First-principles data

In$_{5}$Ni$_{6}$Pd in Imm2, No. 44, -1% biaxial strain in the (001) plane; SevenNet-l3i5 (machine-learned potential); energy relative to the unstrained cell 1.586 meV/atom; mean in-plane stress, positive in tension -1.481 GPa
rutile MnF$_{2}$; DFT-r2SCAN (remark: doubtful); hole mass (harmonic mean over directions) 3.397 m_e
BaTi2HfO6 in R32; DFT-r2SCAN; density of states within about 0.2 eV of the Fermi level 0.299 states/eV per atom; spin polarisation near the Fermi level 85.93 %; largest spin moment on one atom 0.605 μB
Pb$_{5}$C$_{4}$Ge in R3m, No. 160, at 2 GPa; DFT-PBEsol; lattice constant a 3.792 Å; lattice constant c 48.69 Å; density 9.503 g/cm³; mean distance to the nearest neighbour 2.315 Å; shortest distance from Pb to its first shell of neighbours 2.246 Å; longest distance from Pb to its first shell of neighbours 2.315 Å
VLaNaO$_{4}$ in I4mm, No. 107; DFT-PBE; lattice constant a 3.807 Å; lattice constant c 12.27 Å; density 5.169 g/cm³; mean distance to the nearest neighbour 2.049 Å; shortest distance from O to its first shell of neighbours 1.844 Å; longest distance from O to its first shell of neighbours 2.336 Å
AlGaSb$_{2}$ in R3m, No. 160; DFT-PBEsol (remark: without LO-TO splitting); highest zone-center phonon 316 cm⁻¹
PdNi4Si10 in Immm; DFT-PBE; volume 14.0 Å³ per atom
AuPdTi$_{2}$ in Pmm2, No. 25, +1.5% uniaxial strain along [001]; DFT-PBEsol; longest distance from Pd to its first shell of neighbours 2.912 Å; mean transverse strain -0.431 %
ZrNi in R-3m, at 7.5 GPa; PET-MAD-S 1.6 (machine-learned potential); enthalpy relative to the P4/nmm structure 171.1 meV/atom
Be3HgO4 in I-42m; DFT-PBE; lowest optical phonon at the zone centre (negative if imaginary) 142.1 cm⁻¹
SrBaF$_{4}$ in Pmn2$_{1}$, No. 31, +3.6% shear strain between [010] and [100]; HSE06@PBE; computed smallest direct gap 8.927 eV
Zn$_{2}$SeTe in P$\bar{6}$m2, No. 187, on the lattice of Mn2SeTe; PW91; density of states within about 0.2 eV of the Fermi level 0.214 states/eV per atom; mean Fermi velocity 4.686 10⁵ m/s
ZrTa$_{2}$HfSi$_{4}$ in Pmm2, No. 25, +2% biaxial strain in the (001) plane; MS2; density of states within about 0.2 eV of the Fermi level 0.411 states/eV per atom
w-BN in P63mc, +2% biaxial strain in the (0001) plane; DFT-PBE; lattice constant a 2.603 Å; lattice constant c 4.211 Å; density 3.334 g/cm³; mean distance to the nearest neighbour 1.579 Å; shortest distance from N to its first shell of neighbours 1.579 Å; longest distance from N to its first shell of neighbours 1.593 Å; vs lab value: unstrained BN (w-BN, wurtzite-like, P63mc): density = 3.49 g/cm³; unstrained BN (wurtzite (B4), P63mc): a = 2.55, c = 4.215 Å (X-ray powder diffraction)
Bi$_{2}$SeTe$_{2}$, two-dimensional (2D) nanosheet; DFT-PBEsol; mean distance to the nearest neighbour 3.037 Å; height between the outermost atoms 7.204 Å; lattice constant a 4.263 Å; mean distance from the Bi site to its 6 nearest neighbours 3.050 Å
NbTaLi$_{2}$O$_{6}$ in R$\bar{3}$, No. 148, -0.75% uniaxial strain along [1-100]; DFT-PBE; volume 10.8 Å³ per atom
TiZrSe$_{4}$, two-dimensional (2D) nanosheet, +0.5% biaxial strain in its plane; DFT (LDA); energy relative to the unstrained cell 0.390 meV/atom; mean in-plane stress, positive in tension 0.431 N/m
In$_{4}$SbAs$_{3}$ in P$\bar{4}$3m, No. 215; DFT (LDA); volume 28.9 Å³ per atom
TaMo3S5Te3 in Pm, -2.4% biaxial strain in the (001) plane; r2SCAN+rVV10; density of states within about 0.4 eV of the Fermi level 0.247 states/eV per atom
PbZrBa$_{2}$O$_{6}$ in P4/mmm, No. 123, +1% biaxial strain in the (110) plane, other dimensions held; vdW-DF-C09; computed band gap 0.89 eV
Zr$_{3}$HfS$_{8}$ in I$\bar{4}$2m, No. 121, at 1 GPa; DFT-PBEsol; hole mass (harmonic mean over directions) 0.394 m_e
HfZrSiGeO8 in I-4, +3.38% shear strain between [110] and [001]; DFT-PBE; energy relative to the unstrained cell 2.531 meV/atom; shear stress 2.286 GPa
antifluorite Mg$_{2}$Si; DFT-HSE06; computed smallest direct gap 2.577 eV; vs lab value: smallest direct gap = 2.27 eV (antifluorite, E0 transition at k = 0, tentative assignment, electroreflectance)
GaInK$_{2}$Cl$_{6}$ in Fm$\bar{3}$m, No. 225, on the lattice of K2AuGaCl6; DFT-PBEsol; mean distance to the nearest neighbour 2.623 Å